According to DFT-r2SCAN, the (010) surface of SnP4O12 in Pbcn (SnP2O4 termination above 2 O) has a surface energy σ of 0.8 J m-2.
According to DFT-r2SCAN, the (110) surface of MgVN2 in P2/c (N termination above Mg) has a surface energy σ of 1.8 J m-2.
At the r2SCAN+rVV10 level, the (001) surface of ordered AgGaTe1.5S0.5 in C2 (half a layer of Te termination above Ag) shows a surface energy σ of 0.6 J m-2.
At the r2SCAN+rVV10 level, the (210) surface of TaTe4 in P4/mcc (ending in Te over Te, half a plane of Te and Te) shows a surface energy σ of 0.3 J m-2.
According to DFT-r2SCAN, the (100) surface of WP2 in Cmc21 (WP2 termination above WP2) has a surface energy σ of 2.6 J m-2.
At the DFT-r2SCAN level, the (131) surface of Y6AuS5 in C2/m (Y6AuS5 termination above Y6AuS5) shows a surface energy σ of 0.8 J m-2.
At the DFT-r2SCAN level, the (0001) surface of Co2GaGe2 in P-3m1 (Ge termination above Co) shows a surface energy σ of 1.2 J m-2.
At the r2SCAN+U level, the (210) surface of CoSb2O4 in P42/m (half a layer of Co termination above SbO2) shows a surface energy σ of 0.5 J m-2.
At the DFT-r2SCAN level, the (010) surface of SrNb6O16 in Amm2 (Nb2O2 termination above O) shows a surface energy σ of 1.2 J m-2.
According to DFT-r2SCAN, the (112) surface of SrCo2GeN in Cmcm (Co termination above Ge) has a surface energy σ of 1.0 J m-2.
At the r2SCAN+rVV10 level, the (0001) surface of TlDyTe2 in R-3m (ending in half a plane of Tl over Te) shows a surface energy σ of 0.3 J m-2.
At the DFT-r2SCAN level, the (21-31) surface of La6BiO12 in R-3 (O termination above O and 2 O) shows a surface energy σ of 0.7 J m-2.
At the DFT-r2SCAN level, the (101) surface of Hf2Al in I4/mcm (Hf termination above Al) shows a surface energy σ of 2.0 J m-2.
According to DFT-r2SCAN, the (001) surface of Sr2CuFeO3S in P4/nmm (half a layer of Cu termination above S) has a surface energy σ of 0.9 J m-2.
According to r2SCAN+rVV10, the (100) surface of MnTe2S6 in C2/m (S termination above Te) has a surface energy σ of 0.3 J m-2.
At the DFT-r2SCAN level, the (110) surface of Dy3SnC in Pm-3m (ending in half a plane of Dy over DySnC) shows a surface energy σ of 1.3 J m-2.